Calculated properties

HSE06 ΔSCF on r²SCAN+rVV10 geometries gives a V atom (in Cl3HOV; bonded to O and 3 Cl, and to O of the surface) of the adsorbed product of the step O-H* + VOCl3 → O-VCl3(OH)* on α-cristobalite SiO2(101) with 4.9 single silanols per nm² (coverage 0.61 per nm²) (remark: not checked against measurements; the product may have lower forms; less sure, as electrons probably drifted into a level that the hole pulls down; less sure for a transition metal in a compound) a V 2p3/2 BE relative to that of V coordinated to O and 3 Cl in VOCl$_3$ vapor of -0.25 eV.